First-principles data

Q: What does LDA give for Ti$_2$CrIr$_2$NiGa$_2$ (P$\bar{4}$m2, no. 115)?
A: The orbital moment of the most magnetic element is 0.029 μB, the Poisson's ratio (Hill average) is 0.351, the longitudinal speed of sound in a polycrystal is 5.364 km/s, the transverse speed of sound in a polycrystal is 2.569 km/s and the elastic Debye temperature is 365.1 K.

Q: What does r2SCAN give for LaY$_2$ScP$_4$ (Imma, no. 74) (biaxially strained by -1.5% in the (001) plane)?
A: The computed band gap is 0.00 eV.

Task: estimate the r2SCAN0 result for vysotskite (PdS) (P42/m) (+1.2% uniaxial strain along [100]).
Answer: computed band gap 1.65 eV
Measurements on PdS (P42/m) find a band gap of 1.6 eV (approximate, n-type).

Q: What does r2SCAN give for Ni$_4$CuSn (C2/m, no. 12) (remark: doubtful: it includes the strain energy of another functional's geometry)?
A: The energy of formation is -0.02 eV/atom.

Task: estimate the r2SCAN result for Co5Al (P4/mmm).
Answer: energy of formation -0.17 eV/atom

Task: estimate the HSE06 result for Hf$_6$SnBi$_2$ (P$\bar{6}$2m, no. 189) ([0001] axis strained uniaxially by +3%).
Answer: density of states within about 0.2 eV of the Fermi level 0.294 states/eV per atom

Q: What does WC give for Zr3PtNiZnAl3 (P-6)?
A: The density of states within about 0.2 eV of the Fermi level is 0.436 states/eV per atom.

Task: estimate the r2SCAN result for Co$_2$PtNi$_2$Al$_5$ (P4mm, no. 99) (ordered, space group P4mm, 9% unlike pairs).
Answer: lattice constant a 2.843 Å, lattice constant c 14.91 Å, density 7.785 g/cm³ and mean distance to the nearest neighbour 2.481 Å